First-principles data

Crystal	Space group	System	Functional	Remark	Result	expt.
KTaO3	R-3	-	PBEsol	-	a 5.431 angstrom; unit cell dimension c 17.70 angstrom	-
VMo2TaS8	Pmm2	W substituting for Mo (site 2 of 2), 1 in 4	r²SCAN+rVV10	-	a 3.217 angstrom; b-axis lattice constant 12.20 angstrom; unit cell dimension c 5.585 angstrom; mean dopant-site bond length (CN = 6) 2.410 angstrom; lattice volume change on a per-atom basis 0.079 %	-
orthorhombic SiSe2	Ibam	Si-site Mg, substitution level 1/12	r²SCAN+D3(BJ)	-	a 5.613 angstrom; b-axis lattice constant 10.16 angstrom; unit cell dimension c 5.889 angstrom; mean dopant-site bond length (CN = 4) 2.556 angstrom; lattice volume change on a per-atom basis -0.134 %	-
Ag2GaSnSe4	I-4	-	r²SCAN	-	a 6.084 angstrom; unit cell dimension c 11.87 angstrom	-
Sn4Ge3Si5	Pm	Pb substituting for Sn (next to 2 Si and 2 Sn), 1 in 8	r²SCAN	-	a 7.255 angstrom; b-axis lattice constant 4.134 angstrom; unit cell dimension c 10.22 angstrom; mean dopant-site bond length (CN = 4) 2.699 angstrom; lattice volume change on a per-atom basis 0.620 %	-
K2O	P-3m1	-	PBEsol	-	a 4.058 angstrom; crystal density 1.746 g/cm³; avg. NN distance r_NN 2.607 angstrom; average distance between K and its 3 nearest neighbours 2.607 angstrom	K2O (cubic, Fm-3m): density 2.32 g/cm³ (293 K, listed as specific gravity)
SnGe3	P-1	-	PBEsol	-	a 4.148 angstrom; b-axis lattice constant 7.222 angstrom; unit cell dimension c 14.51 angstrom	-
Ta3Si2	P4/mbm	-	r²SCAN	-	a 6.679 angstrom; unit cell dimension c 3.501 angstrom	-
fluorite UO2	-	O-site Cl, substitution level 1/16	PBEsol	-	a 5.439 angstrom; mean dopant-site bond length (CN = 4) 2.504 angstrom; lattice volume change on a per-atom basis 4.736 %	-
LaBi2Sb2	Cmcm	-	PBEsol	-	a 4.479 angstrom; b-axis lattice constant 27.45 angstrom; unit cell dimension c 4.738 angstrom; crystal density 9.128 g/cm³; avg. NN distance r_NN 3.258 angstrom; shortest interatomic distance 3.225 angstrom	-
BaSrAg2Sb2	P-3m1	Sb-site As, substitution level 1/8	r²SCAN	-	a 4.792 angstrom; unit cell dimension c 8.951 angstrom; mean dopant-site bond length (CN = 3) 2.677 angstrom; lattice volume change on a per-atom basis -1.566 %	-
VMoO5	Cm	-	r²SCAN	-	a 9.372 angstrom; b-axis lattice constant 3.723 angstrom; unit cell dimension c 6.383 angstrom; crystal density 4.530 g/cm³; avg. NN distance r_NN 1.770 angstrom; ∠(a, c) of the conventional cell 131.7 °	-
Y8GeAs3Te4	R-3m	Te-site P (site 1 of 2), substitution level 1/8	r²SCAN	-	a 8.412 angstrom; unit cell dimension c 20.92 angstrom; mean dopant-site bond length (CN = 6) 2.926 angstrom; lattice volume change on a per-atom basis -1.621 %	-
TiIr7	Fm-3m	Ir-site Au (next to 10 Ir and 2 Ti), substitution level 1/28	r²SCAN	-	a 7.710 angstrom; mean dopant-site bond length (CN = 12) 2.767 angstrom; lattice volume change on a per-atom basis 0.634 %	-
AgInTe2	I-42d	Fe substituting for Ag, 1 in 8	r²SCAN	-	a 6.488 angstrom; unit cell dimension c 12.85 angstrom; mean dopant-site bond length (CN = 4) 2.648 angstrom; lattice volume change on a per-atom basis -0.890 %	-
Fe11Si5	Pm-3m	Si-site Bi (site 3 of 3), x_Bi = 10%	PBEsol	-	a 5.572 angstrom; mean dopant-site bond length (CN = 8) 2.514 angstrom; lattice volume change on a per-atom basis 3.851 %	-
rhombohedral KNbO3	R3m	Nb-site Zn, substitution level 1/7	r²SCAN	-	a 5.701 angstrom; unit cell dimension c 6.984 angstrom; mean dopant-site bond length (CN = 6) 2.101 angstrom; lattice volume change on a per-atom basis 0.738 %	-
Zr2PtGe	P2_1/m	-	r²SCAN	-	a 5.475 angstrom; b-axis lattice constant 3.903 angstrom; unit cell dimension c 7.738 angstrom; crystal density 9.624 g/cm³; avg. NN distance r_NN 2.697 angstrom; ∠(a, c) of the conventional cell 110.0 °	-
GeSi5	Pmm2	-	r²SCAN	-	a 3.874 angstrom; b-axis lattice constant 11.63 angstrom; unit cell dimension c 5.470 angstrom	-
Ca3V2O8	C2/m	K substituting for Ca (site 1 of 2), 16.7% K	PBEsol	-	a 10.09 angstrom; b-axis lattice constant 5.472 angstrom; unit cell dimension c 6.860 angstrom; mean dopant-site bond length (CN = 6) 2.640 angstrom; lattice volume change on a per-atom basis 3.703 %	-
BaMnFeAs2	I-4m2	-	r²SCAN	-	a 4.165 angstrom; unit cell dimension c 12.85 angstrom	-
Ca2AlGeAs	P-1	As-site P, substitution level 1/6	r²SCAN	-	a 4.257 angstrom; b-axis lattice constant 6.613 angstrom; unit cell dimension c 8.701 angstrom; mean separation between the doped site and its nearest neighbour (NN) 2.429 angstrom; lattice volume change on a per-atom basis -0.551 %	-
Ge2N2O	Cm	Ge-site Zn, substitution level 1/12	HSE06	-	a 5.816 angstrom; b-axis lattice constant 9.451 angstrom; unit cell dimension c 5.171 angstrom; mean dopant-site bond length (CN = 4) 1.959 angstrom; lattice volume change on a per-atom basis 2.279 %	-
WMo4Ge10	Fmmm	As substituting for Ge (next to 5 Ge, 2 Mo and 3 W), 1 in 30	r²SCAN	-	a 4.694 angstrom; b-axis lattice constant 8.204 angstrom; unit cell dimension c 23.47 angstrom; mean dopant-site bond length (CN = 10) 2.729 angstrom; lattice volume change on a per-atom basis 0.168 %	-
YMn7O12	Im-3	-	PBEsol	not the ground state	a 7.319 angstrom	-
Pt5Ni3Ge7Si	Pm	-	r²SCAN	-	a 8.208 angstrom; b-axis lattice constant 3.611 angstrom; unit cell dimension c 8.213 angstrom	-
GeAs2Te4	R-3m	-	r²SCAN+rVV10	-	a 4.085 angstrom; unit cell dimension c 40.28 angstrom	a = 4.083, c = 40.38 Å (trigonal)
Ti6Ir7Al16	Fm-3m	Ir-site In (site 2 of 2), substitution level 1/7	r²SCAN	-	a 12.19 angstrom; mean dopant-site bond length (CN = 8) 2.763 angstrom; lattice volume change on a per-atom basis 2.650 %	-
Pt4GeSi	P4/mmm	Ge-site As, substitution level 1/4	r²SCAN	-	a 3.936 angstrom; unit cell dimension c 6.245 angstrom; mean dopant-site bond length (CN = 8) 2.568 angstrom; lattice volume change on a per-atom basis 0.569 %	-
Sb2AsS2	C2/m	Sb-site Na (5-fold site), substitution level 1/12	r²SCAN+D3(BJ)	-	a 10.92 angstrom; b-axis lattice constant 3.954 angstrom; unit cell dimension c 12.38 angstrom; mean dopant-site bond length (CN = 5) 2.875 angstrom; lattice volume change on a per-atom basis -0.467 %	-
Y2PtSi3	Fmmm	Y-site Lu (next to 4 Pt and 8 Si), substitution level 1/8	r²SCAN	-	a 8.077 angstrom; b-axis lattice constant 8.211 angstrom; unit cell dimension c 14.02 angstrom; mean dopant-site bond length (CN = 12) 3.095 angstrom; lattice volume change on a per-atom basis -0.635 %	-
Cd2GeSiP4	I-4	Cd-site Bi (site 2 of 2), substitution level 1/10	r²SCAN	-	a 5.814 angstrom; unit cell dimension c 10.48 angstrom; mean dopant-site bond length (CN = 4) 2.770 angstrom; lattice volume change on a per-atom basis 1.380 %	-